First-principles data

alpha-MoO3 (Pnma), Li substituting for Mo, 12.5% Li
functional: r2SCAN+rVV10
net spin magnetisation per cell: 1 μB
max. atomic spin moment ms: 0.656 μB

YTaN2O (Pmc21), neutral Y vacancy, 40-atom cell
functional: LDA
remark: doubtful: the moment doesn't fit the electron count, so bands are partly filled on this k-mesh
net spin magnetisation per cell: 1.89 μB
max. atomic spin moment ms: 0.328 μB

CrSbS₃ (chromium antimony trisulfide) (No. 62), P_S (next to 2 Cr and 1 Sb), 1 in 24
functional: r²SCAN
net spin magnetisation per cell: 23 μB
max. atomic spin moment ms: 2.890 μB

Cd5 S4 Se2 Zn1 (No. 8), Va_Cd⁰ (site 2 of 5), 24-atom cell
functional: r²SCAN
remark: doubtful: the moment doesn't fit the electron count, so bands are partly filled on this k-mesh
net spin magnetisation per cell: 1.78 μB
max. atomic spin moment ms: 0.349 μB